Within r2SCAN+D3(BJ), MgPtO3 (space group P6322) is found to have a lowest optical phonon at the zone centre (negative if imaginary) of 151.8 cm⁻¹, a mean electronic relative permittivity of 4.984, a long-wavelength refractive index (mean over directions) of 2.232 and a birefringence (extraordinary less ordinary index) of 0.600.

Co2Pt4Ni3 (space group C2/m) was studied in EAM (force field), where its lowest optical phonon at the zone centre (negative if imaginary) equals 61.89 cm⁻¹.

tetragonal GeS4Sb2 (space group I-4m2, #119) was studied in PET-OMat-S (machine-learned potential), where its lowest optical phonon at the zone centre (negative if imaginary) equals -168.7 cm⁻¹.

Within PET-OMat-S (machine-learned potential), Rh5Pt (space group P-62m) is found to have a lowest optical phonon at the zone centre (negative if imaginary) of 114.1 cm⁻¹.

Hf5Fe4Ge (space group P4/mmm) was studied in LDA, where its lowest optical phonon at the zone centre (negative if imaginary) equals 20.49 cm⁻¹.

Within MACE-MPA-0 (machine-learned potential), cubic Pt3ZrO (platinum zirconium oxide) (space group Pm-3m, #221) is found to have a lowest optical phonon at the zone centre (negative if imaginary) of -94.37 cm⁻¹.

monoclinic Sr3Ga2As4 (strontium gallium arsenide) (space group C2/m, #12) was studied in PET-OMAD-S (machine-learned potential), where its lowest optical phonon at the zone centre (negative if imaginary) equals 51.71 cm⁻¹.

Within GGA-PBEsol, rhombohedral BaClPSr (space group R3m, #160) is found to have a lowest optical phonon at the zone centre (negative if imaginary) of 86.60 cm⁻¹.

Within LDA, hexagonal CN2Zn (space group P6_3/mmc, #194) is found to have a lowest optical phonon at the zone centre (negative if imaginary) of 32.58 cm⁻¹.

Within SevenNet-0 (machine-learned potential), HfTiIr6 (space group Fm-3m) is found to have a lowest optical phonon at the zone centre (negative if imaginary) of 53.99 cm⁻¹.

monoclinic As4CaO8Sr (space group Cm, #8) was studied in MACE-MPA-0+D3(BJ) (machine-learned potential), where its lowest optical phonon at the zone centre (negative if imaginary) equals -232.7 cm⁻¹.

Within PET-MAD-S 1.6 (machine-learned potential), In5AsAlP7 (space group R3m) is found to have a lowest optical phonon at the zone centre (negative if imaginary) of 32.03 cm⁻¹.

Co7Ni (space group Fm-3m) was studied in SevenNet-0 (machine-learned potential), where its lowest optical phonon at the zone centre (negative if imaginary) equals 124.0 cm⁻¹.

NaCl (sodium chloride) (+1.5% biaxial strain in the (110) plane) was studied in GGA-PBEsol, where its lowest optical phonon at the zone centre (negative if imaginary) equals 146.1 cm⁻¹, its mean electronic relative permittivity equals 2.551 and its long-wavelength refractive index (mean over directions) equals 1.597. In the lab, unstrained NaCl (Fm-3m) shows an electronic permittivity of 2.33 (290 K) and a refractive index of 1.52 (IR window material).

tetragonal Cu6SnGe (copper tin germanide) (space group P4/mmm, #123) was studied in PET-OMat-S (machine-learned potential), where its lowest optical phonon at the zone centre (negative if imaginary) equals 80.22 cm⁻¹.

Within PET-MAD-S 1.6 (machine-learned potential), tetragonal Nb2MoPt intermetallic (space group P4/mmm, #123) is found to have a lowest optical phonon at the zone centre (negative if imaginary) of 98.24 cm⁻¹.